DFT results

According to PBEsol, eta2-AlCu (C2/m) has a density of states within about 0.2 eV of the Fermi energy of 0.205 states/eV per atom.
According to RPBE, the (110) surface of CrAu4 (I4/m) (13.9 Å film) has a density of states within about 0.2 eV of the Fermi energy of 0.391 states/eV per atom, a DOS spin polarization near EF of 27.93 % and a maximum local spin moment of 3.852 μ_B.